{"formula": "MoRu2Ni2", "sg": "I4mm", "xc": "r²SCAN+rVV10", "average DOS within approximately ±0.2 eV of the Fermi level [states/eV per atom]": 1.127}
{"formula": "monoclinic TiNb₂Mo₄Ag", "sg": "C2/m, monoclinic", "xc": "r2SCAN", "V/N [Å3/atom]": 16.4}